DFT results

With PBEsol+D3(BJ), we obtain for the (11-20) rhombohedral Cd3S3TeZn surface (R3m, #160) (12.4 Å thick film) a VBM depth below vacuum of 5.9 eV.